Calculated properties

## Zn2SiS4 [I-42m]
B3LYP, of the electrons alone, at long wavelengths results
double refraction: 0.017
refractive index: 2.194